DFT results

## gaseous Pd(MeCp)(allyl)⁺, doublet, cation of: (allyl)(methylcyclopentadienyl)palladium
ωB97X-D3(BJ) results
min. Pd-C distance (centre to ligand): 2.136 Å
longest Pd–C distance from the central atom to a ligand: 2.313 Å
MeCp-Pd-allyl angle: 171 degrees